{"formula": "Si: the Si(001) surface with 6 F added, structure 3ceef3", "xc": "r²SCAN", "energy from the start [eV]": -3.63}